Computed values

Crystal  Symmetry  Case  expt.  Theory  Remark  Result
rhombohedral CuF4Tl  R-3m, rhombohedral  -  -  PBE+U  -  DOS near E_F (about ±0.2 eV) 0.556 states/eV per atom; spin polarisation in the vicinity of the Fermi level -70.83 %; largest on-site spin moment 0.569 μB
rhombohedral Li2O6TiW  R3, rhombohedral  at 9 GPa  -  PW91  -  atomic volume 10.0 A^3/atom
tetragonal LuS4V  I41/amd, tetragonal  -3% [110] uniaxial strain  -  r²SCAN  -  computed band gap E_g 0.81 eV
tetragonal Pb3SSnTe3  P4/mmm, tetragonal  (001) in-plane biaxial strain of +1%  -  GGA-PBEsol  -  computed band gap E_g 0.00 eV
Se2SnZn  -  atomically thin sheet, using the SnZnS2 cell parameters  -  HSE06@PBE  doubtful  CBM depth below vacuum 3.63 eV
orthorhombic Al3N7Sc4  Immm, orthorhombic  biaxially strained by +2.4% in the (001) plane, cell otherwise fixed  -  GGA-PBEsol  -  hole effective mass m_h* harmonically averaged over directions 0.454 m_e; elastic strain energy 18.95 meV per atom; average in-plane stress (tensile positive) 12.25 GPa
tetragonal BCo3N3  P4/mmm, tetragonal  -  -  SevenNet-0 (machine-learned potential)  not the ground state  E_f 0.20 eV atom⁻¹
orthorhombic ordered Ta0.25Nb0.75O2  Cmmm, orthorhombic  -  -  MACE-MPA-0 (machine-learned potential)  -  atomic volume 12.2 A^3/atom
cubic perovskite BaO3Ti  -  -  -  GGA-PBE  doubtful: it includes the strain energy of another functional's geometry  structural energy difference relative to the P4mm form 7.47 meV per atom
CoIr  P4/mmm  -  -  PET-OMat-S (machine-learned potential)  -  atomic volume 12.6 A^3/atom
AgCuZn2  P4/mmm  +1.5% uniaxial strain along [110]  -  GGA-PBE  -  atomic volume 14.7 A^3/atom
Mn2PtNi  Pmmm  +1.5% biaxial strain in the (001) plane  -  DFT-LDA  doubtful  DOS near E_F (about ±0.2 eV) 1.341 states/eV per atom; mean Fermi velocity ⟨v_F⟩ 2.135 10⁵ m/s; elastic strain energy 8.837 meV per atom; average in-plane stress (tensile positive) 8.361 GPa
CdMg6Se3Te4  R3m  -  -  GGA-PBEsol  -  atomic volume 30.3 A^3/atom
tetragonal N2SrTi  P4/nmm, tetragonal  -  -  AM05  -  hole effective mass m_h* harmonically averaged over directions 0.347 m_e
Ga2AlPAs2  C2  +2.25% biaxial strain in the (001) plane  -  MACE-MPA-0 (machine-learned potential)  -  atomic volume 23.0 A^3/atom
cubic PdPt3Sn4Ti4  P-43m, cubic  using the Ti4PdPt3Ge4 cell parameters  -  GGA-PBEsol  -  lowest zone-center optical phonon frequency (negative if imaginary) 95.49 cm⁻¹; double refraction (n_e − n_o) 0.000
spinel N4Zr3  -  -  N4Zr3 (cubic Th3P4 type, I-43d): band gap = 1.6 eV (direct; spectroscopy combined with theory, soft X-ray spectroscopy)  GGA-PBE  -  computed smallest direct gap 0.757 eV
Na2H8AsPO10  Pm  -  -  GGA-PBEsol  doubtful  hole effective mass m_h* harmonically averaged over directions 9.122 m_e
trigonal Ga3InS2Se2  P3m1, trigonal  -  -  DFT-LDA  -  effective mass of electrons 0.12 m_e
trigonal N2SiZn  P3m1, trigonal  -  -  GW (G0W0 from PBEsol)  -  computed smallest direct gap 1.757 eV
cubic PdPtSi  F-43m, cubic  -  -  DFT-LDA  -  atomic volume 14.8 A^3/atom
tetragonal Nb2O6PbSn  P4/mmm, tetragonal  -  -  MACE-MPA-0 (machine-learned potential)  -  c44 32.63 GPa; Poisson's ratio (Hill) 0.387; longitudinal wave velocity of the polycrystalline aggregate 5.816 km/s; transverse elastic wave velocity in the polycrystal 2.497 km/s; θ_D from elastic constants 349.0 K
orthorhombic AlB4Nb  Pmmm, orthorhombic  -  -  revPBE  -  DOS near E_F (about ±0.2 eV) 0.222 states/eV per atom
monoclinic Au2PdPt  P2/m, monoclinic  -  -  GGA-PBE  -  a 4.958 Å; b lattice parameter 2.866 Å; c lattice constant 4.964 Å; density 17.38 g/cm3; nearest-neighbor distance averaged over all atoms 2.860 Å; interaxial angle β in the conventional cell 109.6 deg
rhombohedral ordered CdS0.2Se0.8  R3m, rhombohedral  using the Hg5SSe4 cell parameters  -  GGA-PBEsol  -  computed smallest direct gap 0.447 eV
tetragonal ordered PbS0.2Te0.8  I4/mmm, tetragonal  shear strain of +2.25% between the [001] and [100] directions  -  PET-MAD-S 1.6 (machine-learned potential)  -  elastic strain energy 0.471 meV per atom; shear stress 0.210 GPa
monoclinic ordered Zr0.5Ti0.5Cl4  P2, monoclinic  (001) in-plane biaxial strain of +1.5%  -  PBE+D3(BJ)  -  computed band gap E_g 2.44 eV
tetragonal CuMn2S4Sc  P4/mmm, tetragonal  -  -  GGA-PBEsol  -  DOS near E_F (about ±0.4 eV) 0.569 states/eV per atom; spin polarisation in the vicinity of the Fermi level 27.68 %; largest on-site spin moment 1.313 μB
alpha-quartz O2Si  P3221, trigonal  ε = +2% along [0001], all other strain components zero  -  AM05  -  elastic strain energy 1.706 meV per atom; uniaxial stress (tension positive) 2.189 GPa
monoclinic NbSe3Ta  P21/m, monoclinic  at 6 GPa  -  PET-MAD-S 1.6 (machine-learned potential)  -  atomic volume 19.3 A^3/atom
CaCdF4  P4/mmm  -1.6% biaxial strain in the (100) plane  -  DFT-LDA  doubtful; without LO-TO splitting  highest Γ-point phonon frequency 420 cm⁻¹
fluorite-type CoSi2  Fm-3m, cubic  -  -  DFT-LDA  -  lowest zone-center optical phonon frequency (negative if imaginary) 349.2 cm⁻¹